Calculated properties

- Au [Fm-3m], Fe substituting for Au at the (111) coherent twin boundary: r2SCAN (remark: an electronic state is unsure) Bader charge of Fe (on the site nearest the fault plane) 0.88 e, distance from Fe to its nearest atom (on the site nearest the fault plane) 2.855 Å, Bader charge of Fe (far from the fault) 0.88 e, distance from Fe to its nearest atom (far from the fault) 2.855 Å, relaxation volume (far from the fault) -3.5 Å³
- Ir [Fm-3m], Fe substituting for Ir at the (111) coherent twin boundary: r2SCAN Bader charge of Fe (on the site nearest the fault plane) 0.88 e, distance from Fe to its nearest atom (on the site nearest the fault plane) 2.701 Å, Bader charge of Fe (far from the fault) 0.89 e, distance from Fe to its nearest atom (far from the fault) 2.699 Å, relaxation volume (far from the fault) -1.5 Å³